First-principles data

cubic PdPS (#198), (001) face, 11.6 Å film; rMS-RPBEl; VBM depth below vacuum: 5.04 eV
ScPS4, nanosheet; BEEF-vdW; VBM depth below vacuum: 6.82 eV
Re2SSe2Te (P-1), sheet, 2 layers; rev-vdW-DF2; VBM depth below vacuum: 5.05 eV
tetragonal Pb5SSe3Te (#107), (100) face, 8.7 Å film; BLYP; VBM depth below vacuum: 4.33 eV